Simulation summary

tungsten monocarbide in P6̄m2, (0001)-oriented surface, relaxed 17.0 Å WC-type slab, 1×1 surface unit cell, cut between layers 1.42 Å apart to expose carbon on one face and tungsten on the opposite face; r²SCAN; work function (on the side cut with C outermost) 6.35 eV; work function (on the side cut with W outermost) 5.11 eV
two-monolayer pseudomorphic Pd film on W(110); GGA-PBEsol (remark: the added element's arrangement is assumed); work function 5.34 eV
Cu-Al compound CuAl in C2/m, (0 0 1)-oriented surface, outer planes as cut: Cu/Cu/Al/AlCu at depths of 0.0/0.1/1.3/1.4 Å, axes: 12.1 × 4.1 × 6.9 Å; r2SCAN+rVV10//rev-vdW-DF2 (remark: not checked against measurements); work function 4.81 eV
metallic rhodium in Fm3̄m, (5 1̄ 1) face, non-reconstructed, misoriented from the (100) plane; LDA on rescaled PBEsol geometries (remark: not checked against measurements); work function 5.29 eV